Simulation summary

[r2SCAN] NiPtSi2 (Pmn21): density of states N(E) averaged over approximately EF ± 0.2 eV = 0.270 states/eV per atom
[HSE06+D3(BJ)] ZrTiTe4 (P2/m), -1% uniaxial strain along [001] (remark: doubtful): density of states N(E) averaged over approximately EF ± 0.2 eV = 0.246 states/eV per atom
[r2SCAN] NbZr2CN (C2): density of states N(E) averaged over approximately EF ± 0.2 eV = 0.345 states/eV per atom
[HSE06] Al4RuTi (Amm2): density of states N(E) averaged over approximately EF ± 0.2 eV = 0.367 states/eV per atom